Computed values

| compound | system | method | rise of the MoCl (at 12.62 fs) [Å] | rise of the MoCl (at 24.62 fs) [Å] | rise of the MoCl (at 42.08 fs) [Å] | rise of the MoCl (at 60.36 fs) [Å] | rise of the MoCl (at 78.56 fs) [Å] | rise of the MoCl (at 96.86 fs) [Å] |
|---|---|---|---|---|---|---|---|---|
| monolayer of MoS2 with S replaced by Cl at 1.4 per nm² | recoil ejection of MoCl from the surface, collective outward surface-normal recoil of 15.32 eV on MoCl with its co-shared ligands, 5 Mo-S and 2 Cl-Mo substrate bonds, Mo 1.77 Å below the highest atom, 1.40 nm² cell, 0 K, one trajectory | r2SCAN molecular dynamics | 0.57 | 1.02 | 1.56 | 2.07 | 2.57 | 3.03 |